Calculated properties

- alpha-Al2O3 (R-3c), interstitial Ta, charge +1, spin 1, about S6 symmetry, nucleus: Al with 6 O at 1.82 to 2.01 Å, 2.87 Å from the atom with the most spin, mean of 6 alike: PBEsol on HSE06 geometries atomic spin population (Voronoi partitioning) 0.013 electrons
- monoclinic HfO2 (P21/c), W on Hf's site next to Zr on Hf's site, charge 0, spin 1, about C1 symmetry, nucleus: Hf with 7 O at 2.05 to 2.24 Å, 3.42 Å from the atom with the most spin: PBEsol on HSE06 geometries atomic spin population (Voronoi partitioning) 0.008 electrons
- cubic gallium phosphide, copper substituting for gallium, charge 0, spin 1, about C3v symmetry, nucleus: P with 1 Cu at 2.31 Å and 3 Ga at 2.34 to 2.37 Å, 2.31 Å from the atom with the most spin, mean of 3 alike: DD-PBE0 on HSE06 geometries (remark: sensitive to the k-mesh) atomic spin population (Voronoi partitioning) 0.226 electrons
- HfZrO4 (Pc), La on Hf's site next to Y on Hf's site, polar orthorhombic phase, Hf and Zr in alternate (001) planes, charge -1, spin 1/2, about C1 symmetry, nucleus: Y with 8 O at 2.15 to 2.94 Å, part of the defect, 2.22 Å from the atom with the most spin: r2SCAN on HSE06 geometries (remark: this charge is never the stable one) atomic spin population (Voronoi partitioning) -0.006 electrons
- β-silicon carbide, native silicon interstitial, 3C polytype, charge +3, spin 1/2, about C3v symmetry, nucleus: Si with 4 C at 1.81 to 2.01 Å and 1 Si at 2.40 Å, 2.4 Å from the atom with the most spin, mean of 3 alike: DFT-HSE06 (remark: the cell is far too small for this state) atomic spin population (Voronoi partitioning) 0.027 electrons, s contribution to the site's PAW-sphere spin magnetisation 0.001 electrons, p-orbital spin population in the atom's PAW sphere 0.008 electrons, integrated d spin density inside the atomic PAW sphere 0.002 electrons
- zinc-blende gallium arsenide, titanium in an interstitial position, charge +2, spin 1, about C3v symmetry, nucleus: Ga with 4 As at 2.44 to 2.46 Å, 6.21 Å from the atom with the most spin, mean of 3 alike: PBEsol on HSE06 geometries atomic spin population (Voronoi partitioning) 0.002 electrons
- wurtzite gallium nitride, complex formed by iron substituting for gallium and beryllium in an interstitial position, charge +2, spin 5/2, about Cs symmetry, nucleus: Fe with 4 N at 1.95 to 2.10 Å, part of the defect and with the most spin: DFT-HSE06 atomic spin population (Voronoi partitioning) 4.144 electrons, s contribution to the site's PAW-sphere spin magnetisation 0.019 electrons, p-orbital spin population in the atom's PAW sphere 0.084 electrons, integrated d spin density inside the atomic PAW sphere 3.946 electrons
- α-quartz germanium dioxide (P3$_{1}$21, #152), complex formed by fluorine substituting for oxygen and fluorine substituting for oxygen, charge -1, spin 1/2, about C1 symmetry, nucleus: F with 1 Ge at 1.73 Å, part of the defect, 2.58 Å from the atom with the most spin: r2SCAN on HSE06 geometries (remark: this charge is never the stable one) atomic spin population (Voronoi partitioning) 0.042 electrons
- MgO (Fm-3m), Sc on Mg's site next to Sc on Mg's site, charge 0, spin 1, about D2h symmetry, nucleus: Sc with 6 O at 2.17 to 2.25 Å, part of the defect and with the most spin, mean of 2 alike: DD-PBE0 on HSE06 geometries atomic spin population (Voronoi partitioning) 0.749 electrons
- cubic yttrium oxide, complex formed by nitrogen substituting for oxygen and silicon substituting for yttrium, charge -1, spin 1/2, on the Y site with 6 O at a mean 2.28 Å, about C1 symmetry, nucleus: Si with 3 O at 1.69 to 1.73 Å and 1 N at 1.74 Å, part of the defect, 3.77 Å from the atom with the most spin: r2SCAN on HSE06 geometries (remark: this charge is never the stable one) atomic spin population (Voronoi partitioning) 0.005 electrons
- zircon-type hafnium silicate, complex formed by titanium substituting for hafnium and a missing oxygen atom, charge -2, spin 1, about Cs symmetry, nucleus: Ti with 6 O at 2.21 to 2.55 Å, part of the defect and with the most spin: r2SCAN on HSE06 geometries atomic spin population (Voronoi partitioning) 1.590 electrons
- monoclinic zirconia, chromium substituting for zirconium, charge -1, spin 3/2, about C1 symmetry, nucleus: Zr with 7 O at 2.05 to 2.27 Å, 3.12 Å from the atom with the most spin: DD-PBE0 on HSE06 geometries atomic spin population (Voronoi partitioning) 0.002 electrons